Calculated properties

Task: estimate the ωB97M-V without VV10//ωB97X-D3(BJ) result for gaseous InMe(OH) (name: hydroxo(methyl)indium) (remark: not checked against measurements).
Answer: mean static electronic polarizability 9.74 Å³

Q: What does rev-vdW-DF2 give for the elementary step Ti(CH₂)(CH₃)* → Ti(CH₃)* + CH₂* over the Si termination of C49-TiSi₂(021) indexed with a < c < b?
A: The Ti-C distance in the transition state (breaking bond) is 2.68 Å, the magnitude of the transition state's imaginary frequency (rigid slab) is 192 cm-1, the net Bader charge on the adsorbate in the transition state is -0.24 e and the zero-point correction to the forward barrier is 0.00 eV.

Q: What does BEEF-vdW on rescaled rev-vdW-DF2 geometries give for Ti in place of one Ni atom 0.7 Å below the Ni-terminated δ-Ni2Si(100) surface (axes b < a < c) (remark: the same calculation in rev-vdW-DF2 missed its lab check on pure metals; the clean slab may be magnetic; a host atom moved far off its site)?
A: The substitution energy (Ti taken from solid Ti, Ni returned to ferromagnetic solid Ni) is 0.61 eV.

Task: estimate the r²SCAN+rVV10 result for a parallel bilayer of HfS2 with its upper layer shifted 5/6 of the cell's long diagonal from AbC CaB stacking (sites lettered from the bottom, anions in capitals, AbC AbC is at 1/3) (remark: not checked against measurements).
Answer: energy relative to AbC AbC stacking 49.58 meV per unit cell and interlayer spacing between the facing atomic planes 3.381 Å

Task: estimate the r²SCAN + defect scattering theory result for off-center substitutional Cl at the Al site in Zr3Al intermetallic (Pm-3m, no. 221) (remark: not checked against measurements).
Answer: residual resistivity in the dilute limit 20.2 μΩ cm per at.%

Task: estimate the r²SCAN+rVV10 result for Ga,Ta-codoped polar orthorhombic ZrO₂ (Pca2₁) with 12.5% Ga and 12.5% Ta on the cation sites (fully relaxed, single Zr₂₄Ga₄Ta₄O₆₄ SQS) (remark: not checked against measurements).
Answer: lattice constant a 5.291 Å, lattice constant b 5.001 Å and lattice constant c 5.040 Å

Task: estimate the r²SCAN + Boltzmann transport with a constant relaxation time result for B2 ScPt (Pm-3m) (r2SCAN structure) (remark: this method missed its lab check on Hall coefficients for a constant mean free path; the lattice has imaginary phonons at 295 K in one or more functionals).
Answer: ordinary weak-field Hall coefficient at 295 K (negative if electron-like) 0.015 ×10⁻¹⁰ m³/C

Task: estimate the TASK on r²SCAN geometries result for bulk GaAs (F-43m) in which 1.56% of the arsenic sites are occupied by carbon (impurity density 3.4×10²⁰ cm⁻³) (regularly spaced neutral dopants, constrained to the pristine r2SCAN cell, no SO coupling) (remark: not checked against measurements).
Answer: number of free holes per dopant 1

Task: estimate the PBEsol ΔSCF on r²SCAN+rVV10 geometries result for a C atom (bonded to H and 2 C, and to Ru of the surface; one of 3 alike) of intact adsorbed pyridine on bare RuAl(110) (coverage 1.00 per nm²) (remark: not checked against measurements).
Answer: core-level C 1s binding-energy shift (relative to C bonded to H and 2 C in gaseous pyridine, 1.39 and 1.39 Å from its heavy neighbours, after adding the adsorbate-free surface's work function) -2.00 eV

Q: What does RPBE at r²SCAN's lattice give for the vacancy-hydrogen pair (V(In)–Hᵢ) in ZB InP (charge -2, C3v symmetry, local vibrational mode: the 2nd highest of 3, a bend or wag of H across its bond to P, 2-fold degenerate)?
A: The harmonic wavenumber (64-site cell, one k-point) is 595 cm-1.

Q: What does ωB97X-D3(BJ) give for gaseous SrMe⁺ (singlet, cation of: methylstrontium)?
A: The Hirshfeld charge on the Sr atom is 1.33 e and the Hirshfeld charge on the methyl ligand is -0.33 e.

Q: What does one-shot HSE06 on r²SCAN+rVV10 orbitals and geometries give for a free-standing (101) film of 8 cation layers cut from polar orthorhombic (Pca21) Hf0.5Zr0.5O2 (polar axis c, Hf and Zr in alternate planes, with 5 H2O taken up on each face per 37 Å² cell) (remark: the same calculation in r2SCAN+rVV10 missed its lab check; includes the effect of the field from its faces' net charge)?
A: The energy change from the bare film (per H2O taken up, negative if favorable) is -1.038 eV.

Q: What does r²SCAN-D4//ωB97X-D3(BJ) give for the gas-phase dissociative ionization e⁻ + GaH(OMe)2 → Ga(OMe)2 + H⁺ + 2 e⁻ (remark: not checked against measurements)?
A: The thermochemical threshold energy at 0 K is 16.84 eV.

Task: estimate the DFT (LDA) result for In-doped wurtzite AlN with In on 8.33% of cation sites (film orientation (0001), +2% biaxial strain, single quasi-random Al₄₄In₄N₄₈ supercell, mono-domain) (remark: not checked against measurements).
Answer: elastic constant C11 343 GPa, elastic constant C12 113 GPa, elastic constant C13 108 GPa, elastic constant C33 305 GPa and elastic constant C44 113 GPa

Q: What does RPBE//rev-vdW-DF2 give for cubic Mo₃Al (211) (Pm3̄n, No. 223) (outer planes as cut: Mo2/Mo2/Al2Mo2/Mo2 at depths of 0.0/1.0/1.5/2.0 Å) (remark: not checked against measurements)?
A: The work function is 3.60 eV.

Task: estimate the ωB97M-V//r²SCAN+rVV10 result for HCHO adsorbed on the amorphous SiO₂ surface carrying 4.1 OH per square nanometre (coverage 0.69 per nm², reacted: its O on 1 Si, its C on 1 O, inserted into a surface bond, and in the surface 1 Si-O bond opened) (remark: the same calculation in r2SCAN+rVV10 missed its lab check; one small patch, and a learned potential made the glass; the surface is metastable, as it has a lower form; other products may be lower).
Answer: reactive adsorption energy from the gas (negative if exothermic) -1.57 eV

Q: What does B2GP-PLYP-D3(BJ)//ωB97X-D3(BJ) give for the gas-phase dissociative ionization e⁻ + MoCl5(NHMe) → MoCl5⁺ + NHMe + 2 e⁻ (remark: not checked against measurements)?
A: The thermochemical threshold energy at 0 K is 10.78 eV.

Q: What does PBE0-D3(BJ)//ωB97X-D3(BJ) give for the gas-phase dissociative ionization e⁻ + GeMe(SiH3) → GeMe + SiH3⁺ + 2 e⁻ (remark: not checked against measurements)?
A: The thermochemical threshold energy at 0 K is 10.59 eV.

Task: estimate the transition-state theory with Eckart tunneling on PW6B95-D3(BJ)//ωB97X-D3(BJ) result for the gas-phase ligand exchange MoCp2Cl2 + AlH3 → MoHCp2Cl + AlH2Cl (remark: not checked against measurements; overstated, as the saddle lies below the reactants).
Answer: log10 of the rate constant in cm³ molecule⁻¹ s⁻¹ (100 °C, high-pressure limit) -14.0, log10 of the rate constant in cm³ molecule⁻¹ s⁻¹ (200 °C, high-pressure limit) -14.1, log10 of the rate constant in cm³ molecule⁻¹ s⁻¹ (300 °C, high-pressure limit) -14.1 and log10 of the rate constant in cm³ molecule⁻¹ s⁻¹ (400 °C, high-pressure limit) -14.1

Task: estimate the r²SCAN on HSE06 geometries result for As on Ga's site in wurtzite GaN (P63mc) (charge +1, spin 1/2, about C3v symmetry, nucleus: N with 4 Ga at 1.93 to 1.95 Å, 3.05 Å from the atom with the most spin, mean of 3 alike) (remark: this charge is never the stable one).
Answer: quadrupole coupling eQVzz/h of ¹⁴N -0.16 MHz and net spin on the atom (in its Voronoi cell) 0.013 electrons

Q: What does r²SCAN ΔSCF on r²SCAN+rVV10 geometries give for a surface Hf atom (bonded to 6 O, and to O of the adsorbate; 1.4 Å below the adsorbate-free surface's top heavy atom) beside intact adsorbed MoO2Cl2 on bare monoclinic HfO2(-111) (coverage 0.76 per nm²) (remark: its lab check passed, but had no case like this; less sure for a transition metal in a compound)?
A: The core-level Hf 4f7/2 binding-energy shift (relative to the substrate's own line) is -0.05 eV, the initial-state part of the Hf 4f7/2 shift (relative to the substrate's own line) is -0.10 eV and the final-state (screening) part of the Hf 4f7/2 shift (relative to the substrate's own line) is 0.05 eV.

Task: estimate the scalar-relativistic LDA result for a free pair of neutral titanium and gold atoms (unrestricted formalism, lowest electronic state obtained) (remark: unlike r2SCAN's).
Answer: net number of unpaired spins (0.35 Å apart) 1 and net number of unpaired spins (0.5 Å apart) 1

Task: estimate the B2GP-PLYP-D3(BJ)//ωB97X-D3(BJ) result for the gas-phase dissociation CH → C + H (remark: not checked against measurements).
Answer: bond dissociation energy at 0 K 3.36 eV

Q: What does ωB97X-D3(BJ) give for gaseous OsBr4 (name: osmium tetrabromide) (remark: a ground state's spin is unsure)?
A: The Os-Br distance (center to ligand) is 2.325 Å, the smallest Br-Os-Br angle is 109 degrees and the largest Br-Os-Br angle is 110 degrees.